Computed values

With DFT-HSE06, we obtain for yttrium monoaluminate (Pnma) (biaxial ε∥ = +1%, (001) plane) a longest center-to-vertex distance in the Al coordination polyhedron of 1.934 Å and an out-of-plane strain normal to (001) of -0.694 %.
Calculations on Nb5Te4 (I4/m) (+1% biaxial strain in the (001) plane, other dimensions held) with DFT-r2SCAN yield a D(E) averaged from about 0.2 eV below to about 0.2 eV above EF of 0.571 states/eV per atom, an E(ε) − E(0) of 2.627 meV atom⁻¹ and an average in-plane stress (σxx + σyy)/2 (tensile > 0) of 2.128 GPa.
Calculations on Cu2Ge3 (P63/mmc) (on the lattice of Au2Ge3) with DFT-r2SCAN yield a D(E) averaged from about 0.2 eV below to about 0.2 eV above EF of 0.471 states/eV per atom.
Calculations on 3R-NbS2 (R3m) with PBEsol+DMFT yield a largest long-lived d-shell local moment in the paramagnetic state of 0.254 μB, a max. instantaneous d moment of 1.690 μB and a ratio of the quasiparticle effective mass to the band mass of 1.179.
With DFT-HSE06, we obtain for BrCs₂F₃Pd (Amm2) (biaxial ε∥ = -2.25%, (001) plane) a longest center-to-vertex distance in the Pd coordination polyhedron of 2.016 Å and an out-of-plane strain normal to (001) of 2.656 %.
Calculations on BaPt₄Sr₃Te₄ (C2/m) (-1% strain applied along the [010] axis) with DFT-PBEsol yield a volume of 26.3 Å³ per atom.
With PET-OMat-S (machine-learned potential), we obtain for Ge4SeS3 (P1) (remark: doubtful: it includes the strain energy of another functional's geometry) a ΔE vs. Cm order of -0.197 meV atom⁻¹.
Calculations on AsNb₂Ni (P2₁/m) with DFT-HSE06 yield a volume of 15.1 Å³ per atom.
Calculations on VZr₈ (I4/mmm) with PET-OMat-S (machine-learned potential) yield a volume of 22.0 Å³ per atom.
With PET-OMat-S (machine-learned potential), we obtain for Pt3Cu7 (Cm) an incompressibility of 166 GPa.
With DFT-HSE06, we obtain for BrCl₆CsCuK (P4₂/mmc) a calculated bandgap energy of 1.49 eV.
Calculations on spinel CdAl2O4 (Fd-3m) (at 4 GPa) with DFT-PBEsol yield a CBM effective mass of 0.31 mₑ.